Simulation summary

Th(SO4)(TeO3) (P21/c) / r2SCAN+rVV10 / occupation n_6d per Th atom: 1.3 / VBM-referenced center of mass of the occupied Th 6d partial DOS: -3.43 eV / occupation n_5f per Th atom: 0.6 / VBM-referenced center of mass of the occupied Th 5f partial DOS: -2.01 eV / occupation n_5s per Te atom: 1.4 / VBM-referenced center of mass of the occupied Te 5s partial DOS: -7.47 eV
orthorhombic Rh$_6$La$_2$GeB (Pmmn) / DFT-r2SCAN / imaginary part of the dielectric constant due to interband transitions at 0.5 eV: 38 / imaginary part of the dielectric constant due to interband transitions at 0.75 eV: 34 / imaginary part of the dielectric constant due to interband transitions at 1 eV: 36 / imaginary part of the dielectric constant due to interband transitions at 1.25 eV: 36 / imaginary part of the dielectric constant due to interband transitions at 1.5 eV: 33 / imaginary part of the dielectric constant due to interband transitions at 2 eV: 21
cubic AgNi$_3$O (Pm-3m) / DFT-r2SCAN / ε$_1$ at 633 nm: 2.7 / imaginary part of the dielectric constant at a wavelength of 633 nm: 13
cubic PuZnF$_6$ (Fm-3m) / DFT-r2SCAN / minimum Zn–F interatomic distance: 2.01 Å / minimum Pu–F interatomic distance: 2.15 Å
TaNbC (Pnma) / DFT-r2SCAN / atomic volume: 13.9 Å³ per atom
orthorhombic GaSCl (Pmn2$_1$) / r2SCAN+rVV10 shifted to the HSE06 gap / threshold energy for direct absorption of 1 per micrometer: 4.45 eV / computed E$_{onset}$ − E$_g$: 0.05 eV / threshold energy for direct absorption of 10 per micrometer: 4.90 eV / absorption coefficient at 589 nm from direct transitions: 0.00 per μm / theoretical maximum power conversion efficiency of a 0.5 μm thick solar cell from direct absorption: 0.0 %
orthorhombic CuNi$_4$ (Immm) / DFT-r2SCAN / average Bader volume per Ni atom: 10.7 Å³ / average Bader volume per Cu atom: 10.6 Å³
tetragonal Ni$_4$ScBaP$_4$ (P4/mmm) / DFT-r2SCAN / volume-normalised absorption cross-section of a small spherical particle in water over 400–700 nm: 21 μm²/μm³ / volume-normalised absorption cross-section of a small spherical particle in water over 700–1350 nm: 9.1 μm²/μm³
tetragonal ZnPd$_{15}$Fe$_4$ (P4/mmm) / r2SCAN+SOC / magnetocrystalline anisotropy coefficient: -0.13 MJ/m³ / magnetic anisotropy energy (MAE): -0.058 meV per magnetic atom / spin contribution to the magnetization: 0.73 T
C6H7IO3 (P21) / r2SCAN+rVV10 / occupation n_2p per C atom: 2.6 / VBM-referenced center of mass of the occupied C 2p partial DOS: -5.10 eV / occupation n_1s per H atom: 0.6 / VBM-referenced center of mass of the occupied H 1s partial DOS: -5.51 eV / occupation n_2p per O atom: 4.7 / VBM-referenced center of mass of the occupied O 2p partial DOS: -3.65 eV
hexagonal SnNbTiC (P6$_3$mc) / DFT-r2SCAN / formation enthalpy: -0.65 eV atom⁻¹
triclinic Ta$_2$FeF$_{12}$ (P-1) / r2SCAN+U+rVV10 / average Bader volume per Fe atom: 9.5 Å³ / average Bader volume per Ta atom: 8.7 Å³ / average Bader volume per F atom: 14.4 Å³